DFT results

According to ωB97M-V//ωB97X-D3(BJ), the gas-phase dissociative ionization e⁻ + B(vinyl)2 → B(vinyl) + C2H3⁺ + 2 e⁻ (remark: not checked against measurements) has a thermochemical onset at 0 K of 12.48 eV. At the r2SCAN-D4//ωB97X-D3(BJ) level, the gas-phase dissociative electron attachment e⁻ + Si(CH2Ph)F3 → Si(CH2Ph)F2 + F⁻ (remark: not checked against measurements) shows a thermochemical onset at 0 K of 3.55 eV. According to ωB97M-V//ωB97X-D3(BJ), the gas-phase dissociative electron attachment e⁻ + HfCl2(NMe2) → HfCl2⁻ + NMe2 (remark: not checked against measurements) has a thermochemical onset at 0 K of 2.68 eV. According to PBE0-D3(BJ)//ωB97X-D3(BJ), the gas-phase dissociative ionization e⁻ + TaCl4(OtBu) → TaCl3(OtBu) + Cl⁺ + 2 e⁻ (remark: not checked against measurements) has a thermochemical onset at 0 K of 16.90 eV. At the PBE0-D3(BJ)//ωB97X-D3(BJ) level, the gas-phase ion-pair formation e⁻ + HfCl4(thf) → HfCl3(thf)⁺ + Cl⁻ + e⁻ (thf: tetrahydrofuran) (remark: not checked against measurements) shows a thermochemical onset at 0 K of 6.91 eV. At the r2SCAN-D4//ωB97X-D3(BJ) level, the gas-phase dissociative ionization e⁻ + MoO2EtCl → MoO2Cl⁺ + C2H5 + 2 e⁻ (remark: not checked against measurements) shows a thermochemical onset at 0 K of 12.00 eV. At the B2GP-PLYP-D3(BJ)//ωB97X-D3(BJ) level, the gas-phase dissociative electron attachment e⁻ + LaCl3(NCMe) → LaCl3⁻ + MeCN (NCMe: acetonitrile) (remark: not checked against measurements) shows a thermochemical onset at 0 K of -0.24 eV. According to r2SCAN-D4//ωB97X-D3(BJ), the gas-phase dissociative electron attachment e⁻ + MoO(NH2)2 → MoO(NH2)⁻ + NH2 (remark: not checked against measurements; a ground state's spin is unsure) has a thermochemical onset at 0 K of 2.76 eV.